DFT (r2SCAN) run on orthorhombic ScRu2Al [Imm2] finished: interband ε2 at 0.5 eV = 15, interband ε2 at 0.75 eV = 27, interband ε2 at 1 eV = 40, interband ε2 at 1.25 eV = 42, interband ε2 at 1.5 eV = 33, interband ε2 at 2 eV = 23